Simulation summary

substitutional N on one Al site 5.4 Å below the Al-terminated Al3Ti(110) surface, N does not stay on-site when relaxed | rev-vdW-DF2 (remark: this method missed its lab check on pure metals) | ΔE for host + NH3(g) → host with N in place of one Al + 3/2 H2(g) + Al(s) 1.30 eV
EtCpH adsorbed on Si-terminated IrSi(011) (axes b < a < c), EtCpH: 1-ethylcyclopentadiene | rev-vdW-DF2 | ZPE change on adsorption 0.05 eV | net charge of the adsorbed species by Bader analysis -1.11 e | work function shift on adsorption at 1 adsorbate per 1.57 nm² -0.42 eV | highest-frequency harmonic mode of the adsorbate 3088 cm^-1